First-principles data

formula, space group, case, theory, remark, smallest-magnitude principal value of the ⁶⁹Ga hyperfine tensor [MHz], intermediate-magnitude principal value of the ⁶⁹Ga hyperfine tensor [MHz], gallium-69 hyperfine parameter along the principal axis of strongest coupling [MHz]
wurtzite GaN, "P6₃mc, hexagonal", "interstitial W, charge +2, spin 1, about Cs symmetry, nucleus: Ga with 4 N at 1.92 to 1.97 Å, 3.29 Å from the atom with the most spin, mean of 2 alike", HSE06, the isotropic part lacks core polarization, 14.5, 15.5, 18.1